According to r2SCAN-D4//ωB97X-D3(BJ), the gas-phase abstraction Al(C2H5)3 + OH → Al(C2H4)(C2H5)2 + H2O (remark: the same calculation in ωB97M-V missed its lab check on activation energies; the saddle lies below the separated products) has a ΔH‡ (298 K, doublet path, vs. separated reactants) of -194.4 kJ mol⁻¹.